Calculated properties

formula  symmetry  method  remark  incompressibility [GPa]  experimental value
KBeSb  P-6m2  AM05  -  32  -
rock-salt KBr  Fm-3m  PET-OMAD-S (machine-learned potential)  -  15  bulk modulus 15 GPa
Mo2RhNi  I4/mmm, no. 139  DFT-PBEsol  -  278  -
Cr2Mn3Al  P4/mmm, no. 123  DFT-HSE06  -  262  -
Lu3BiO4Br4  I4mm, no. 107  SevenNet-l3i5+D3(BJ) (machine-learned potential)  -  39  -
CsCuTe  P-6m2, no. 187  DFT-PBEsol  -  32  -
CuRh3Al4  Pmmm, no. 47  DFT-HSE06  -  188  -
Hf2MoAg  P4/mmm, no. 123  PET-MAD-S 1.6 (machine-learned potential)  -  124  -
CaAg3Ga2  Cmmm, no. 65  DFT-PBEsol  -  80  -
VPd2Ni  P4/mmm, no. 123  DFT-HSE06  -  196  -
Hf2InN2  P2/m  r2SCAN+D3(BJ)  -  88  -
Mn2Co  P-3m1, no. 164  SevenNet-l3i5 (machine-learned potential)  doubtful  188  -
La3P2Te  Immm, no. 71  DFT-HSE06  -  71  -
Lu3S2  R-3m, no. 166  DFT-PBEsol  -  86  -
BaCoAsO6  P312, no. 149  DFT-PBEsol  -  110  -
Cs2RbKF4  P2/m, no. 10  PET-MAD-S 1.6+D3(BJ) (machine-learned potential)  -  30  -
Sc2GeN  P6_3/mmc, no. 194  MACE-MPA-0 (machine-learned potential)  -  116  -
As4Te4SeS  P2/m  DFT (LDA)  -  41  -
Pt3IrSi2  P-4m2, no. 115  DFT-HSE06  -  250  -
TaTe2H  R3m, no. 160  rVV10  -  44  -
Ag2CuAsS4  I-42m  DFT (LDA)  -  77  -
ordered NbAs0.5P0.5  Imm2, no. 44  SevenNet-0 (machine-learned potential)  -  163  -
CaAuO2  C2/m, no. 12  DFT-PBEsol  -  104  -
Zr3Te2Se  R32, no. 155  DFT-PBEsol  -  112  -